At the Tersoff (force field) level, Ge5Si [P3m1] ((11-20)-plane biaxial strain: +1.5%) shows a softest optical mode frequency at q = 0 (negative if unstable) of 93.47 cm-1.
At the MACE-MPA-0 (machine-learned potential) level, CoNiGeSi [Pmmm] shows a softest optical mode frequency at q = 0 (negative if unstable) of -49.70 cm-1.
At the PBEsol level, RbCl [Pm-3m] (+1% biaxial (110) strain at constant perpendicular cell length) shows a softest optical mode frequency at q = 0 (negative if unstable) of 91.75 cm-1 and an average electronic part of the relative permittivity of 2.723. In experiments on unstrained RbCl (phase not stated), the electronic permittivity is 2.19 (4 K).
At the GFN1-xTB (tight binding) level, Ge3Si5 [Pmm2] shows a softest optical mode frequency at q = 0 (negative if unstable) of 80.20 cm-1.
At the PBEsol level, CuAu-ordered InGaSb2 [P-4m2] (+1% biaxial strain in the (001) plane) shows a softest optical mode frequency at q = 0 (negative if unstable) of 42.59 cm-1.
According to MACE-MPA-0 (machine-learned potential), MgAgAs-type LuNiSb ((111)-plane biaxial strain: +2.4%) has a softest optical mode frequency at q = 0 (negative if unstable) of 145.3 cm-1.
At the r2SCAN level, In2PSb [P-4m2] shows a softest optical mode frequency at q = 0 (negative if unstable) of 52.16 cm-1.
According to EAM (force field), PdAg3 [I4/mmm] (+1.5% uniaxial strain parallel to [001]) has a softest optical mode frequency at q = 0 (negative if unstable) of 113.5 cm-1.
According to MACE-MPA-0 (machine-learned potential), TaBi2SbO10 [P4mm] (remark: doubtful: it relaxed to a cell whose proportions differ from the given one's by over 8%) has a softest optical mode frequency at q = 0 (negative if unstable) of -142.2 cm-1.
At the r2SCAN level, ZrSi [Cmmm] shows a softest optical mode frequency at q = 0 (negative if unstable) of 115.5 cm-1.
At the PBEsol level, InAl3N4 [P3m1] (-1.5% biaxial strain in the (0001) plane) shows a softest optical mode frequency at q = 0 (negative if unstable) of 92.56 cm-1.
At the r2SCAN level, WS3 [Pm-3m] ((111)-plane biaxial strain: +2.4%) (remark: doubtful) shows a softest optical mode frequency at q = 0 (negative if unstable) of -89.86 cm-1.
According to MACE-MPA-0 (machine-learned potential), CdAl [Fd-3m] has a softest optical mode frequency at q = 0 (negative if unstable) of 100.2 cm-1.
According to MACE-MPA-0 (machine-learned potential), Pb2HfTiO6 [P4mm] has a softest optical mode frequency at q = 0 (negative if unstable) of 18.26 cm-1.
According to r2SCAN, KNaSe [P4/nmm] has a softest optical mode frequency at q = 0 (negative if unstable) of 86.62 cm-1.
At the SevenNet-l3i5 (machine-learned potential) level, Ta4VC5 [R-3m] shows a softest optical mode frequency at q = 0 (negative if unstable) of 77.36 cm-1.